r2SCAN predicts that ScCoZn$_{11}$ [C2/m] has a mean atomic volume of 14 A^3/atom.

r2SCAN+rVV10 predicts that C7H5AgN4 [P21/c] has a mean atomic volume of 10 A^3/atom.

r2SCAN+rVV10 predicts that C$_{10}$H$_{12}$ClNO [P$\bar{1}$] has a mean atomic volume of 9 A^3/atom.

r2SCAN predicts that LaFe$_2$B$_2$ [I4/mmm] has a mean atomic volume of 14 A^3/atom.

r2SCAN predicts that LaMg2Rh2 [I4/mmm] has a mean atomic volume of 20 A^3/atom.

r2SCAN gives Zr$_8$Si [I4/mmm] a mean atomic volume of 22 A^3/atom.

r2SCAN gives Au4Si [I-42m] a mean atomic volume of 18 A^3/atom.

r2SCAN gives YbFeB$_4$ [Pbam] a mean atomic volume of 9 A^3/atom.

r2SCAN gives Ag5BiSe5 [C2/m] a mean atomic volume of 23 A^3/atom.

r2SCAN gives SrPdGa [Pbcm] a mean atomic volume of 23 A^3/atom.

r2SCAN+U predicts that CuNiRhO$_4$ [Imma] has a mean atomic volume of 10 A^3/atom.

r2SCAN+rVV10 predicts that KIrP [P4/nmm] has a mean atomic volume of 27 A^3/atom.

r2SCAN predicts that YSc5Ag4 [P4/mmm] has a mean atomic volume of 22 A^3/atom.

r2SCAN+rVV10 predicts that C$_{12}$H$_{16}$Te$_2$ [P2$_1$] has a mean atomic volume of 10 A^3/atom.

r2SCAN+rVV10 gives Sr$_2$Rh$_3$AgBi$_4$ [P$\bar{4}$m2] a mean atomic volume of 25 A^3/atom.

r2SCAN predicts that CaHfAu$_4$ [P4/mmm] has a mean atomic volume of 20 A^3/atom.

r2SCAN predicts that Y$_2$HgOsO$_8$ [Cmmm] has a mean atomic volume of 14 A^3/atom.

r2SCAN predicts that Pd$_3$In$_2$P [Cmcm] has a mean atomic volume of 18 A^3/atom.

r2SCAN predicts that Ba8SrMg2 [C2/m] has a mean atomic volume of 56 A^3/atom.

r2SCAN+rVV10 gives Tl2Bi8S13 [C2/m] a mean atomic volume of 27 A^3/atom.

r2SCAN predicts that LaCmS$_3$ [Pnma] has a mean atomic volume of 24 A^3/atom.

r2SCAN+rVV10 predicts that Na$_3$USn$_2$Se$_6$ [C2/m] has a mean atomic volume of 26 A^3/atom.

r2SCAN predicts that Hf$_9$Mo$_4$S [P6$_3$/mmc] has a mean atomic volume of 20 A^3/atom.

r2SCAN+rVV10 gives Ba$_2$BiAs$_2$ [Immm] a mean atomic volume of 31 A^3/atom.

r2SCAN predicts that NbMnCoGa [I$\bar{4}$m2] has a mean atomic volume of 14 A^3/atom.

r2SCAN gives NbCoRu$_2$ [Amm2] a mean atomic volume of 14 A^3/atom.

r2SCAN+rVV10 gives Sn$_2$Se$_3$ [Pnma] a mean atomic volume of 28 A^3/atom.

r2SCAN gives YAgGe [P-62m] a mean atomic volume of 21 A^3/atom.

r2SCAN+rVV10 gives C$_{13}$H$_{11}$ClO$_3$S [P$\bar{1}$] a mean atomic volume of 10 A^3/atom.

r2SCAN predicts that BaAg$_2$Ga [R$\bar{3}$m] has a mean atomic volume of 27 A^3/atom.

r2SCAN predicts that GdGa [Cmcm] has a mean atomic volume of 24 A^3/atom.

r2SCAN+U gives Rb$_4$Ac$_3$PuO$_8$ [R$\bar{3}$m] a mean atomic volume of 21 A^3/atom.